DFT results

With DFT-r2SCAN, we obtain for the recoil ejection of N from the surface of bare GaN(10-10) (kick along the outward normal to the N atom, which has 3 N-Ga bonds to the surface and is outermost, 0.99 nm² cell at 0 K) a mean length of its N-Ga bonds to the surface (before the kick) of 1.86 Å, a Bader charge of the kicked N (before the kick) of -1.52 e and a mean Bader charge of the Ga bonded to it (before the kick) of 1.58 e.